An aluminum dopant on a carbon site in 3C-silicon carbide (q = +3, 2 unpaired spins, Al relaxed into an interstitial-vacancy-like geometry) was studied in r2SCAN, where its Al self-force constant along the softest principal axis equals 11.9 eV/Å², its intermediate principal value of the onsite force-constant tensor Φ_ii of the aluminum atom equals 21.1 eV/Å² and its maximum principal value of the onsite force-constant tensor Φ_ii of the aluminum atom equals 21.1 eV/Å².